Computed values

ordered Hf$_{0.2}$Zr$_{0.8}$Zn [P4/mmm] / r²SCAN / lattice constant a: 3.313 Å / lattice constant c: 16.58 Å
GaAgTe$_2$ [I-42d], In substitutional on Ag, site fraction 1/8 / r²SCAN / lattice constant a: 6.420 Å / lattice constant c: 12.25 Å / mean distance from the doped site to its 4 nearest neighbours: 2.951 Å / change in volume per atom: 2.788 %
AlAg$_7$ [P4/mmm] / r²SCAN / lattice constant a: 4.109 Å / lattice constant c: 8.045 Å
Fe3Pt2Pd2Ni3 [P4mm] / PBEsol / lattice constant a: 2.647 Å / lattice constant c: 17.99 Å
WP$_2$ [Cmc2$_1$], Al substitutional on W, 8.33% Al doping / r²SCAN / lattice constant a: 3.208 Å / lattice constant b: 11.19 Å / lattice constant c: 4.983 Å / mean distance from the doped site to its 7 nearest neighbours: 2.555 Å / change in volume per atom: 0.792 %
InAl3As2Sb2 [Cmm2], Si substituting for As, 25% Si / r²SCAN / lattice constant a: 8.482 Å / lattice constant b: 8.536 Å / lattice constant c: 6.039 Å / mean distance from the doped site to its 4 nearest neighbours: 2.494 Å / change in volume per atom: -0.038 %
Ni$_2$RhFe [I4/mmm] / PBEsol / lattice constant a: 3.565 Å / lattice constant c: 7.287 Å / density: 9.901 g/cm³ / mean distance to the nearest neighbour: 2.521 Å / shortest distance between two atoms: 2.521 Å
Zn$_4$Hg$_2$STe$_5$ [P1], In substitutional on Zn (site 4 of 4), site fraction 1/12 / r²SCAN / lattice constant a: 4.389 Å / lattice constant b: 8.745 Å / lattice constant c: 9.823 Å / mean distance from the doped site to its nearest neighbour: 2.515 Å / change in volume per atom: 2.321 %
GaPdCoTi [F-43m] / r²SCAN / lattice constant a: 6.053 Å
MnCrIn$_2$O$_6$ [P1], N substitutional on O (site 4 of 6), site fraction 1/18 / r²SCAN / lattice constant a: 5.196 Å / lattice constant b: 5.274 Å / lattice constant c: 5.428 Å / mean distance from the doped site to its 4 nearest neighbours: 2.073 Å / change in volume per atom: -1.113 %
AlAu$_2$Hf$_3$ [Fd-3m] / r²SCAN / lattice constant a: 12.24 Å; vs observed: a = 12.09 Å (Ti2Ni type, alloy almost single phase, X-ray powder diffraction)
TiAg$_2$F$_6$ [P-31m], Zn substitutional on Ag, site fraction 1/6 / r²SCAN / lattice constant a: 5.462 Å / lattice constant c: 4.578 Å / mean distance from the doped site to its 6 nearest neighbours: 2.068 Å / change in volume per atom: -8.807 %